First-principles data

corundum (alumina), vacancy–germanium defect pair (VO–GeAl), net spin moment: 1 μB for charge -2, 0 μB for charge -3 by DFT-r2SCAN (remark: the same atoms are lower as another defect; a lower electronic state was found; such values missed their lab check) → emission width at 0 K (hole capture at charge -3) 0.63 eV